orthorhombic TiBaO$_{3}$, -3% biaxial strain parallel to (001), zero out-of-plane strain | DFT (PBE) | mean distance to the nearest neighbour: 2.054 Å | shortest distance from Ba to its first shell of neighbours: 2.748 Å | longest distance from Ba to its first shell of neighbours: 3.040 Å
LiFeHf2O6 (space group R3) | DFT (PBE) | density: 7.329 g/cm³ | mean distance to the nearest neighbour: 2.028 Å | lattice constant a: 5.358 Å | lattice constant c: 14.10 Å | mean distance from the Li site to its 3 nearest neighbours: 2.121 Å
Sn$_{6}$Cr$_{2}$Mo (space group C222) | DFT (PBE) | formation energy: 0.32 eV/atom
Al$_{2}$Th$_{3}$ (space group P4/mbm) | DFT (r2SCAN) | density of states within about 0.2 eV of the Fermi level: 1.109 states/eV per atom
TlGaS2 (space group P-6m2) | PBE+rVV10L (remark: doubtful: it includes the strain energy of another functional's geometry) | formation energy: -0.36 eV/atom
ordered Ge$_{0.25}$Si$_{0.75}$O$_{2}$ (space group C2/m) | r²SCAN+D3(BJ) | mean electron effective mass: 0.47 m_e
NbMo3S7Se (space group P3m1), +1% biaxial strain in the (0001) plane, other dimensions held | GFN1-xTB (tight binding) (remark: doubtful: it relaxed to a cell whose proportions differ from the given one's by over 8%) | density of states within about 0.4 eV of the Fermi level: 0.263 states/eV per atom | energy relative to the unstrained cell: 2.023 meV/atom | mean in-plane stress, positive in tension: 1.688 GPa
Ge$_{2}$Si (space group Fm$\bar{3}$m) | DFT (PBE) | density: 4.783 g/cm³ | mean distance to the nearest neighbour: 2.694 Å | lattice constant a: 6.221 Å | mean distance from the Ge site to its 4 nearest neighbours: 2.694 Å